Computed values

* MgY3O (space group Pm-3m), on the lattice of MgSc3O: GGA-PBEsol computed band gap 0.00 eV
* tetragonal Mg₂CuGaSe₄ (space group I4̄2m), +2.4% axial strain along [110] at fixed cross-section: LDA computed band gap 0.79 eV
* rhombohedral Mg₂Cd₃SeTe₄ (space group R3m), biaxial ε∥ = +2.4%, (101̄0) plane: HSE06 computed band gap 1.29 eV
* Ba2AgSb (space group R3m): GGA-PBEsol computed band gap 0.48 eV
* tetragonal BaAu₂Ga₂ (space group I4/mmm), +1.5% strain applied along the [001] axis: r²SCAN computed band gap 0.00 eV
* tetragonal Fr₅HBr₄ (space group I4/m): DD-r2SCANH+SOC computed band gap 5.13 eV
* orthorhombic CsNa₂F₃ (space group Immm): HSE06 computed band gap 7.78 eV
* MgCd4S5 (space group I-4): r2SCAN+D4 computed band gap 2.03 eV
* tetragonal ZnHfN₂ (space group I4̄2d), biaxial ε∥ = +2.4%, (001) plane: GW (G₀W₀@HSE06) computed band gap 3.44 eV
* monoclinic Ba₂Ag₅BiS₆ (space group C2/m): GGA-PBEsol computed band gap 1.10 eV
* RuIrCu (space group P4/nmm): HSE06 computed band gap 0.00 eV
* stannite Ag₂CoSnS₄, biaxial ε∥ = +1.6%, (100) plane: HSE06 computed band gap 1.51 eV
* beta-gallia (space group C2/m), biaxial ε∥ = -4.5%, (001) plane: HSE06 computed band gap 4.41 eV; vs experimental value: unstrained Ga2O3 (C2/m): band gap = 4.8 eV
* orthorhombic GeSi₅ (space group Imm2), -2.25% strain applied along the [010] axis: SOGGA11-X computed band gap 2.47 eV
* orthorhombic InAl₅P₆ (space group C222), at the lattice parameters of InAl₅As₆: DD-RSH-CAM computed band gap 2.57 eV
* trigonal Ta₄CSb₂P (space group P3̄m1): r²SCAN computed band gap 0.00 eV
* monoclinic SrGe₂P₂ (space group C2/m): optB88-vdW computed band gap 0.00 eV
* tetragonal ordered In₀.₅Al₀.₅N (space group P4̄m2), 6 GPa: HSE06@PBE computed band gap 2.43 eV; vs experimental value: In0.5Al0.5N (alloy, wurtzite, P63mc): optical gap = 2.56 eV (film, sputtered on sapphire, degenerate n-type 10^20-10^21 cm-3, Burstein-Moss shifted)
* cubic LaAu₅ (space group F4̄3m): HSE06 computed band gap 0.00 eV
* Pt4Pd6LiCu (space group I4/mmm): GGA-PBEsol computed band gap 0.00 eV
* tetragonal Nb₂Mn (space group I4/mcm): PBEsol+DMFT computed band gap 0.00 eV
* orthorhombic In₃SbSe₂ (space group Immm), 0.5 GPa: HSE12s computed band gap 0.00 eV
* cubic ScRu₂Ga (space group Fm3̄m), at the lattice parameters of ScCu₂Ga: HISS computed band gap 0.00 eV
* AlSb (space group P63/mmc), -2% biaxial strain in the (0001) plane: rMS-RPBEl computed band gap 0.00 eV; vs experimental value: unstrained AlSb (F-43m): band gap = 1.63 eV (300 K)
* orthorhombic InAlO₃ (space group Pmn2₁): DD-PBE0 computed band gap 4.96 eV
* orthorhombic BaCa₂Zn₂ (space group Cmmm): HISS computed band gap 0.00 eV
* monoclinic TaNbPt₂S₆Se₂ (space group Cm), biaxially strained by -4.5% in the (001) plane, cell otherwise fixed: GFN1-xTB (tight binding) computed band gap 0.00 eV
* tetragonal WRuAl₂ (space group I4/mmm), at the lattice parameters of WRuNi₂: HSE06 computed band gap 0.00 eV
* triclinic Cu₄Zn₂Si₂Se₅S₃ (space group P1), +4.5% [001]/[100] shear strain: r²SCAN computed band gap 1.25 eV
* trigonal IrRh₂ (space group P3̄m1): HSE06 computed band gap 0.00 eV
* trigonal Mo₆N (space group P3̄1m): r2SCAN-L computed band gap 0.00 eV
* monoclinic Ba₂GaTe₄ (space group P2₁/m): HSE06 computed band gap 0.00 eV